DFT results

| compound | case | theory | remark | result |
|---|---|---|---|---|
| bare copper(111) | tetrakis(dimethylamido)hafnium adsorbed on a full inhibitor layer of 2,2,6,6-tetramethyl-3,5-heptanedione (enol) (bound by Hthd → C11H19O2* + ½ H2; 1.3 per nm²), less one molecule per cell,, slab cell with a surface area of 1.48 nm² | r²SCAN+rVV10 | - | shortest distance from the molecule's N to the surface's Cu 2.11 angstrom; shortest distance from the molecule's Hf to the surface's Cu 2.81 angstrom; Δz of the precursor's Hf from the undisturbed layer's top heavy atom, positive above it -2.5 angstrom; net molecular charge in the adsorbed state (Bader partitioning) 0.07 e |
| the gas-phase dissociative electron attachment e⁻ + PdF4 → PdF3 + F⁻ | - | PBE0-D3(BJ)//ωB97X-D3(BJ) | not checked against measurements | thermochemical threshold at 0 K -1.59 eV |
| gas-phase reaction MoCl5 + cyclo[OSiH2OSiH2OSiH2OSiH2] → Mo(OSiH2OSiH2OSiH2OSiH2Cl)Cl4 | second reactant: a molecular model of a siloxane ring of four Si; surface modeled: silica | ωB97X-D3(BJ) | - | molar activation entropy from infinitely separated reactants along the doublet reaction path at 1 bar and 298 K -216.2 J/(mol K); ZPE(TS) − ΣZPE(isolated reactants) for the doublet path 4.8 kJ/mol |
| H_i point defect near the interface of a-Al2O3 on a-InGaZnO4 | site in a-InGaZnO4 at 0.5 Å from interface no. 1, bound to 1 O in the +1 state and to 1 Ga plus 1 Zn in the -1 state | r²SCAN | one site in one model; a metastable level in HSE06; the same calculation in HSE06 missed its lab check | (0/-1) charge transition level above the a-InGaZnO4 VBM 0.93 eV |
| polar Pca2₁ phase of ZrO2 with 6.25 cat.% Y and 6.25 cat.% Ta | (001) epitaxial film, biaxial strain of -2%, alloy modelled by one Zr28Y2Ta2O64 SQS, spatially uniform switching where the spacer layers turn polar and the polar layers turn into spacers | r²SCAN+rVV10 | - | volume per cation site at the transition state 33.14 Å³; calculated band gap Eg (at the transition state) 4.2 eV |
| hexagonal ZnO (P63mc) with In substituting for 6.25% of the Zn atoms (2.6×10²¹ cm⁻³) | periodic dopants in charge state q = 0, undoped lattice parameters from r2SCAN, w/o SOC | HSE06 on r²SCAN geometries | this method missed its lab check | optical effective mass along the c axis (undoped host, rigid bands, same electron concentration) 0.538 m_0; conductivity effective mass perpendicular to c (pristine host, rigid-band model, same electron density) 0.557 m_0 |
| the reaction Al(acac)(CH3)2* → Al(acac)(CH3)* + CH3* on Rh(111) | acac: acetylacetonate | RPBE//rev-vdW-DF2 | this method puts whole depositions too far uphill; a bond is so stretched that an adsorbate may be little more than its pieces | ΔE_rxn (species adsorbed separately) -0.39 eV |
| isobutene adsorbed on hydroxylated α-Al2O3(0001), with 15.3 bridging OH per nm² | 0.73 intact molecules per nm² | rev-vdW-DF2//r²SCAN+rVV10 | not checked against measurements | adsorption energy, negative when adsorption is favourable -0.45 eV |
| one Re atom on suspended single-layer 1H-MoS2 with a vacancy cluster of one Mo plus three nearest-neighbour S atoms, cut from the top face | - | HSE06+rVV10 on r²SCAN+rVV10 geometries | the same calculation in r2SCAN+rVV10 missed its lab check; a second code binds it more weakly | E_sheet + E_free atom − E_sheet+atom at the most stable site 7.96 eV |
| sublimation Sn(Me)3(OH)(s) → Sn(Me)3(OH)(g) | chain structure, space group P21, an ordered model of a disordered crystal | rev-vdW-DF2 | this method missed its lab check on differences between like compounds | Δ_subE_ZPE -7.2 kJ/mol |
| regular Si-O bond near the interface of Al2O3 on Si(001) | 0.0 Å into the Si from interface 1, the upper (001) face of Si against Al2O3, total charge 0, reaction: Si-O + H2 → Si-H + H-O | r²SCAN + harmonic transition-state theory | one path at one site in one model; only H's modes are counted; no tunnelling; not checked against measurements | hydrogen/deuterium rate ratio of the forward reaction at 125 °C 1.4; hydrogen/deuterium rate ratio of the forward reaction at 400 °C 1.6; kinetic isotope effect on the reverse rate constant, kH/kD, at 125 °C 2.8; kinetic isotope effect on the reverse rate constant, kH/kD, at 400 °C 2.0 |
| 2H-molybdenum(IV) sulfide | Na substituting for Mo, chemical potentials referenced to the elemental phases | HSE | a lower state may be missing; a hybrid suits this metal reservoir poorly; not checked against measurements | formation energy E_f of the defect with charge -2 for a Fermi level at the top of the valence band 7.23 eV |
| polar Pca2₁ phase of HfO2 with 3.12 cat.% Ca and 6.25 cat.% Nb | fully relaxed, single Hf29Nb2CaO64 SQS | r²SCAN+rVV10 | not checked against measurements | average high-frequency dielectric constant ε∞ 4.82 |
| neutral Ge–Te bond hydrolysis in GeH2(OH)–TeGeH3 (GeTe cluster model) in water | direct mechanism in pure water, no adduct, 3 extra explicit H2O | PBE0-D3(BJ)/SMD//B3LYP-D4 | this method missed its lab check; the change with temperature is unreliable | log10 of the Eyring rate constant per bond (s⁻¹) in pure water at 80 °C 2.5; log10 of the Eyring rate constant per bond (s⁻¹) in pure water at 160 °C 2.8 |
| polar orthorhombic (Pca21) Hf0.5Zr0.5O2 with Sr on 6.25% of the cation sites and compensating vacancies on 3.12% of the O sites | (111) film at +2% biaxial strain, one quasi-random Hf15Zr15Sr2O62 cell, single domain, axis 1 the long one and 3 along the polarization as counted from fluorite | r²SCAN | not checked against measurements; the polar phase is strongly distorted | elastic tensor component C11 250 GPa; elastic tensor component C22 344 GPa; elastic tensor component C33 355 GPa; elastic tensor component C23 98 GPa; elastic tensor component C13 66 GPa; elastic tensor component C12 78 GPa |
| gaseous MnI2 | name: manganese diiodide | PBE0-D3(BJ)//ωB97X-D3(BJ) | not checked against measurements | adiabatic IP 9.35 eV; EA (adiabatic) 1.51 eV |